Simulation summary

## bare Mo(110) surface, Mo(CO)6 adsorbed on a full inhibitor layer of hexafluoroacetylacetone (enol) (bound by Hhfac → C5HO2F6* + ½ H2; 2.6 per nm²), A = 1.54 nm² per cell
transition-state theory on optB88-vdW//r²SCAN+rVV10 results
remark: not checked against measurements; with estimated vibrations
Arrhenius activation energy of molecular desorption (250 °C): 0.44 eV
log10 of the rate constant of molecular desorption in s⁻¹ (150 °C): 11.2
log10 of the rate constant of molecular desorption in s⁻¹ (250 °C): 12.2
log10 of the rate constant of molecular desorption in s⁻¹ (350 °C): 12.9

## amorphous oxide with a metal composition of In:Ga:Zn = 2:1:2, O atom (bonded to 3 In and 1 Ga at 2.05 to 2.16 Å), pristine, quenched model 4
r²SCAN with semicore states results
remark: such values missed their lab check; a learned potential made the glass
quadrupole coupling C_Q of ¹⁷O: -2.62 MHz

## the reaction AlH3(N(CH3)3)* → AlH3* + N(CH3)3* on Al/Ni-terminated NiAl(110) precovered with 22.4 Ni per nm², 0.94 nm² cell
harmonic transition-state theory on r²SCAN+rVV10//rev-vdW-DF2 results
remark: the same calculation in rev-vdW-DF2 missed its lab check on clean surfaces' barriers; the barrier may be far too high, as the path may not begin at the reactant's lowest pose; may include the slab's own magnetism; only an estimate, as no saddle converged; may be too fast, as any rise to the separated fragments isn't counted
log10 of the reaction probability per collision from the gas (300 °C): 0.0

## SiH3Br adsorbed on Si-terminated C54-TiSi2(111)
rev-vdW-DF2 results
remark: this method missed its lab check; a pose with a barely broken bond is lower; some starts fell apart, so it may be short-lived
adsorption energy (negative if bound): -0.32 eV
formation energy (against SiH4(g), HBr(g) and H2(g)): -1.05 eV

## amorphous In-Ga-Zn oxide (In:Ga:Zn = 1:1:4), O atom (bonded to 1 Ga and 2 Zn; 3.89 Å from the defect) at interstitial H (charge +1; as a hydroxyl; nearest metals Zn at 2.3 Å, Ga at 2.5 Å, Zn at 2.5 Å, In at 2.6 Å and Zn at 2.9 Å)
r2SCAN results
remark: such values missed their lab check; a learned potential made the glass; includes a lasting rearrangement of the glass; the sign means little, as η is near 1
quadrupole coupling C_Q of ¹⁷O: -3.30 MHz
field-gradient asymmetry η: 0.92

## amorphous Si3N4 with 4.3 NH2 and 4.3 NH per nm², reaction N-H* + MoOF4 → N-MoOF3* + HF at a full inhibitor layer of acetic acid (bound by AcOH + NH2* → C2H3O2* + NH3; 4.3 per nm²), less one molecule per cell,, 1.16 nm² cell, gas at 10 Pa
transition-state theory on optB88-vdW//r²SCAN+rVV10 results
remark: not checked against measurements; its edge-sharing tetrahedra may be unusually reactive; one patch of a glass that a learned potential made; the slab has a lower form; with estimated vibrations
log10 of the net rate per site in s⁻¹, ignoring competing reactions (250 °C): 1.1
log10 of the net rate per site in s⁻¹, ignoring competing reactions (400 °C): 0.9
log10 of the net rate per site in s⁻¹, ignoring competing reactions (550 °C): 0.8

## monoclinic HfO2, C(O)–C(O) center, charge -1, spin 1/2, on the O site with 4 Hf at a mean 2.20 Å and the O site with 3 Hf at a mean 2.08 Å, about C1 symmetry, nucleus: Hf with 5 O at 2.03 to 2.46 Å and 2 C at 2.12 to 2.17 Å, 2.17 Å from the atom with the most spin
DD-PBE0 on HSE06 geometries results
net spin on the atom (in its Voronoi cell): 0.014 electrons

## [Y(HO2)(H2O)6]2+ cation in aqueous media, distorted dodecahedral, singlet, ligand bound by 1 O and 1 OH, protonated at coordinated O; ligand, in any protonation state: peroxide
ωB97M-V/SMD//B3LYP-D4 with no outer waters results
HOMO energy: -9.995 eV
LUMO energy (may be a diffuse state): 0.335 eV
continuum solvation energy: -970.8 kJ/mol
dipole moment (about the center of mass): 12.91 D